Simulation summary

With HSE06, we obtain for the C interstitial in w-AlN (M_tot = 0 μ_B at q = +4, M_tot = 1 μ_B at q = +3) (remark: one charge is never the lowest (negative U); the same atoms are lower as another defect; an unsure charge correction; such barriers missed their lab check, and real ones can be far lower) a classical capture barrier from the configuration-coordinate curves (hole capture at charge +3) of 0.01 eV and a Marcus capture barrier (hole capture at charge +3) of 0.00 eV.
With PBE0-D3(BJ)//ωB97X-D3(BJ), we obtain for an intermediate of the gas-phase silylation Ru(MeCp)2 + SiH4 → Ru(MeCp)(SiH3) + MeCpH (singlet, whose only reacting bonds are the old Ru-C and the new Ru-Si; MeCpH: 1-methylcyclopentadiene) (remark: not checked against measurements) an enthalpy at 298 K relative to the separated reactants of 99.0 kJ/mol.
Calculations on the ligand transfer F* + SiHCl(CH3)2 → Cl* + SiHF(CH3)2, which hands Cl to a top Zn atom (originally bonded to 4 F and 1 O) on fluorinated (10-10) facet of wurtzite-phase ZnO carrying 11.9 F per square nanometre (1.34 nm² slab cell) with r2SCAN+rVV10 (remark: the surface is metastable, as it has a lower form) yield a Bader charge of the reacting F atom at the transition state of -0.85 e, a Bader charge of the reacting Si atom at the transition state of 2.92 e and a Bader charge of the reacting Cl atom at the transition state of -0.66 e.
With PBE0-D3(BJ)//ωB97X-D3(BJ), we obtain for the process SiOClBr(g) + e⁻ → SiClBr(g) + O⁺(g) + 2e⁻ (remark: not checked against measurements) a thermochemical threshold energy at 0 K of 19.15 eV.
Calculations on a Ga atom (neighbours O at 1.83, 1.83 and 1.88 Å; nearest metal Ga at 2.64 Å; 4.57 Å from the defect) with the most spin in its sphere at an O vacancy holding one H (charge 0; as H on metal; the missing O was bonded to 1 In and 2 Ga; nearest metals Ga at 1.6 Å, In at 2.1 Å, Ga at 2.4 Å, In at 3.5 Å and Zn at 3.5 Å) in low-density a-InGaZnO4 (ρ = 5.53 g/cm³) with LAK on r2SCAN geometries (remark: a learned potential made the glass; this form is never the stable one in HSE06) yield a net s spin on the atom (in its PAW sphere) of 0.072 electrons, a net p spin on the atom (in its PAW sphere) of 0.093 electrons and a net d spin on the atom (in its PAW sphere) of 0.009 electrons.
With r2SCAN+rVV10, we obtain for an isolated slab with 5 metal-atom layers built from bulk P21/c Hf0.5Zr0.5O2 in the (111) orientation (interleaved Hf and Zr planes, each face modified by 4 replacement(s) of one O with 2 F per 49 Å² cell) (remark: not checked against measurements) a mean bond length of F bound to 1 cation (at the face with the higher vacuum level) of 1.89 Å, a mean Bader charge of F bound to 1 cation (at the face with the higher vacuum level) of -0.66 e, a mean bond length of F bound to 2 cations (at the face with the higher vacuum level) of 2.14 Å, a mean Bader charge of F bound to 2 cations (at the face with the higher vacuum level) of -0.75 e, a mean bond length of F bound to 3 cations (at the face with the higher vacuum level) of 2.25 Å and a mean Bader charge of F bound to 3 cations (at the face with the higher vacuum level) of -0.77 e.
Calculations on a freestanding 0.57 nm (110) film of CuAl2 in I4/mcm ([1-1-1] transport at 300 K, 5-atomic-layer slab with two Al-terminated surfaces, each cleaved 1.35 Å above the underlying Al layer, top side carrying an ordered H adlayer of 4.9 × 10¹⁴ atoms/cm²) with PBEsol on rescaled r2SCAN geometries (remark: not checked against measurements) yield a ballistic conductance per width of 6.22 G₀/nm, a ballistic conductance per cross-sectional area of 0.850 ×10¹⁵ S/m², a ratio to the bulk's ballistic conductance per area of 0.865, a ratio to the bulk's conductivity (at the same constant relaxation time) of 0.554 and a ratio to the clean film's ballistic conductance (along the same crystal direction) of 0.761.
With r2SCAN, we obtain for an In atom (bonded to 5 O; 3.63 Å from the defect) at an O vacancy holding two H (charge 0; as two H on metals; the missing O was bonded to 3 In and 1 Ga; nearest metals Ga at 1.9 Å, In at 2.2 Å, In at 2.3 Å, In at 2.5 Å and In at 3.4 Å) in a-InGaO (In:Ga = 2:1) (remark: such values missed their lab check, which had only other elements; a learned potential made the glass) a quadrupole coupling C_Q of ¹¹⁵In of -189 MHz and a field-gradient asymmetry η of 0.76.
With HSE06-D3(BJ), we obtain for the band of the O-H stretch of hydrogen-bonded OH bonded to two Al (the 2nd highest in wavenumber of 3 such; one mode per cell) at the reacting site after the step O-H* + SiMe3Cl → O-SiMe3* + HCl on hydroxylated α-Al2O3(0001) (15.3 bridging OH/nm²) (1.4 nm² per periodic cell) (remark: such values missed their lab check in r2SCAN+rVV10; the product may have lower forms) a harmonic wavenumber of 3845 cm-1.
With PBEsol with a finer k-mesh on r2SCAN+rVV10 geometries, we obtain for a shorted capacitor of wurtzite Al0.67Sc0.33N (0001) on Ti-ended TiN(111) and under Al(111) (8 cation planes thick, ordered alloy with zigzag chains of the rarer cation, rock-salt TiN and fcc Al strained to fit the film, abrupt single-domain model) (remark: not checked against measurements; the bottom electrode is strained by up to 5.6%; an electrode reconstructed) an energy difference between the polarities (polarized up minus down) of -0.79 J/m².
With r2SCAN+rVV10, we obtain for m-ZrO2 (space group P21/c) with substitutional Gd at 12.5% and Ge at 6.25% of cation sites plus charge-compensating vacancies at 3.12% of O sites (zero external stress, random alloy modelled by one Zr26Gd4Ge2O62 SQS) an effective coordination number of Gd of 6.4, a mean bond length of Gd of 2.290 Å, an effective coordination number of Zr of 6.3, a mean bond length of Zr of 2.128 Å, an effective coordination number of Ge of 5.7 and a mean bond length of Ge of 1.906 Å.
With harmonic transition-state theory on RPBE//rev-vdW-DF2, we obtain for the reaction Ir(cod)* + O* → Ir(cyclo[CCH2CH2CHCHCH2CH2CH])* + OH* on Ir(211) (cod: 1,5-cyclooctadiene) a log10 of the forward rate constant in s⁻¹ (200 °C, per site at unit coverages) of 1.7, a log10 of the forward rate constant in s⁻¹ (300 °C, per site at unit coverages) of 3.6, a log10 of the forward rate constant in s⁻¹ (400 °C, per site at unit coverages) of 5.0 and a log10 of the backward rate constant in s⁻¹ (300 °C, per site at unit coverages) of 1.5.
With rev-vdW-DF2, we obtain for the reaction AlHI2* → AlHI* + I* on Al-terminated Al3Ta(110) a Al-I distance in the transition state (breaking bond) of 3.48 Å, a magnitude of the transition state's imaginary frequency (rigid slab) of 28 cm-1, a net Bader charge on the adsorbate in the transition state of -1.12 e and a zero-point correction to the forward barrier of -0.02 eV.
Calculations on the gas-phase reaction Al(CH3CH(CH3)O)(CH3)2 + SiH(OSiH3)3 → AlH(CH3CH(CH3)O)(CH3) + Si(CH3)(OSiH3)3 (second reactant: a molecular model of a hydride; surface modeled: silica) with PW6B95-D3(BJ)//ωB97X-D3(BJ) (remark: not checked against measurements) yield an activation enthalpy at 298 K (from separated reactants, singlet path) of 72.2 kJ/mol.
Calculations on an In atom (bonded to 5 O at 2.08 to 2.14 Å) in a-InGaO (In:Ga = 1:2) (quenched sample no. 2, free of defects) with r2SCAN (remark: such values missed their lab check, which had only other elements; a learned potential made the glass) yield a quadrupole coupling C_Q of ¹¹⁵In of -149 MHz and a field-gradient asymmetry η of 0.15.
Calculations on the Si vacancy in Si-I (+2 charge state, excluding phonon scattering by free carriers) with r2SCAN + T-matrix and Boltzmann transport (remark: this method missed its lab check on dopants that give free carriers; the change in the bonds probably reaches beyond the atoms calculated; a lower structure may have been missed; this charge state may not be the stable one; rough, as an atom is too loosely held to be harmonic; sensitive to a small gap between the defect's levels) yield a lattice thermal conductivity at 300 K (1e17 defects/cm³) of 163 W/(m K), a lattice thermal conductivity at 300 K (1e18 defects/cm³) of 152 W/(m K), a lattice thermal conductivity at 300 K (1e19 defects/cm³) of 114 W/(m K) and a lattice thermal conductivity at 300 K (1e20 defects/cm³) of 50.9 W/(m K).
With r2SCAN+rVV10, we obtain for a free-standing (001) film of 12 cation layers cut from polar orthorhombic (Pca21) ZrO2 (polar axis c, bare, faces named by its polarization as cut) (remark: not checked against measurements; the film left that phase as it relaxed, and what it became depends on the search) an excess stress per face along the cell's 5.06 Å edge (positive if tensile) of -15.05 N/m, an excess stress per face perpendicular to the cell's 5.06 Å edge (positive if tensile) of -9.43 N/m and a magnitude of the shear excess stress per face along the cell's 5.06 Å edge of 0.03 N/m.
Calculations on a Cl atom (bonded to 3 Cu of the surface) of adsorbed atomic Cl on clean Cu(111) (adsorbate coverage of 1.14 per nm²) with r2SCAN ΔSCF on r2SCAN+rVV10 geometries (remark: not checked against measurements) yield a core-level Cl 2p3/2 binding-energy shift (relative to Cl bonded to H in gaseous HCl, after adding the adsorbate-free surface's work function) of -4.20 eV, an initial-state part of the Cl 2p3/2 shift (relative to Cl bonded to H in gaseous HCl, after adding the adsorbate-free surface's work function) of 0.20 eV and a final-state (screening) part of the Cl 2p3/2 shift (relative to Cl bonded to H in gaseous HCl, after adding the adsorbate-free surface's work function) of -4.40 eV.
With r2SCAN, we obtain for B at the coincidence boundary between Ru (0001) and WC-prototype TaN (0001) terminated by N (most stable interstitial site, solute density one per 1.01 nm², cells matched 16:13 at the surfaces, in-plane twist 13.9°, TaN strains 2.2% and 2.2%) (remark: not checked against measurements; an idealized interface, with no sites tried inside the TaN) a segregation energy from an interstitial site in bulk Ru (negative if bound) of -0.73 eV.
With RPBE-D3//r2SCAN+rVV10, we obtain for (2,4-dimethylpentadienyl)(ethylcyclopentadienyl)ruthenium adsorbed on amorphous SiO2 with 4.1 OH per nm² (coverage 0.69 per nm², intact) (remark: the same calculation in r2SCAN+rVV10 missed its lab check; one small patch, and a learned potential made the glass; the surface is metastable, as it has a lower form) an adsorption energy (negative if bound) of -1.24 eV.
With r2SCAN-D4/SMD//B3LYP-D4, we obtain for aqueous-phase Si-N cleavage by HF + HCl in Si(NH2)3-NHSiH3 (SiN cluster model) (with 3 extra water molecules treated explicitly, 1 mol L⁻¹ preassembled etchant, via an associative pathway) (remark: this method missed its lab check) a Gibbs energy of the product complex relative to the separated reactants (25 °C) of -150.4 kJ/mol.
With DLPNO-CCSD(T)/CBS//B3LYP-D4 plus ωB97M-V/SMD solvation, we obtain for the aqueous cleavage of the Si-O bond of Si(OH)3-OH by HF with HCl (3 further explicit waters, etchant at 1 mol/L, its parts already together, associative path) (remark: this method missed its lab check) a Gibbs energy of the reactant complex relative to the separated reactants (25 °C) of 12.0 kJ/mol, a Gibbs energy of the first transition state relative to the separated reactants (Si-F forms and H transfer, 25 °C) of 59.9 kJ/mol, a Gibbs energy of the first intermediate relative to the separated reactants (adduct, 25 °C) of 32.6 kJ/mol, a Gibbs energy of the second transition state relative to the separated reactants (2 H transfers, 25 °C) of 43.4 kJ/mol, a Gibbs energy of the second intermediate relative to the separated reactants (adduct, 25 °C) of 11.5 kJ/mol and a Gibbs energy of the third intermediate relative to the separated reactants (adduct, 25 °C) of 8.2 kJ/mol.
Calculations on the reaction SnCl3(OH)(g) → SnCl3(g) + OH(g) with CCSD(T)//ωB97X-D3(BJ) (remark: not checked against measurements) yield a bond dissociation energy at 0 K of 3.72 eV.
With r2SCAN-D4/SMD//B3LYP-D4, we obtain for the H3PO4-induced splitting of the Si–N bond in a water-solvated silicon nitride cluster (Si(NH2)3-NH2) (3 extra explicit H2O, [etchant] = 1 M, associative pathway) (remark: this method missed its lab check; ωB97M-V's Si-N barriers are far below those from measured etch rates) a Gibbs energy barrier at 25 °C (largest rise from the reactants or any minimum reached first) of 42.2 kJ/mol and a log10 of the Eyring rate per bond in s⁻¹ (25 °C, 1 mol/L of etchant) of 5.4.